MACE-MPA-0 (machine-learned potential) gives PbNbO₃ (Pm-3m, No. 221) a B0 of 176 GPa.

EAM (force field) gives TiMo₇ (P2/m, No. 10) a B0 of 235 GPa.

PW91 gives Hf₂TiCN₂ (I4mm, No. 107) (-1% biaxial strain in the (001) plane) a DOS within ~0.2 eV of EF of 0.301 states/eV per atom.

PBEsol predicts that ordered Mg₀.₅Zn₀.₅O (P3m1, No. 156) (-3% uniaxial strain along [11-20]) has a mean atomic volume of 11.7 Å^3/atom.